Computed values

Within DFT (LDA), Pd3S2 [R32] is found to have an average volume per atom of 16.2 A^3/atom.

Within DFT-PBEsol, AgK2Sb [Cmcm] (under uniaxial strain of -0.75% in the [100] direction) is found to have an energy difference ΔE with respect to the unstrained lattice of 0.219 meV/atom and a uniaxial tensile stress (negative in compression) of -0.286 GPa.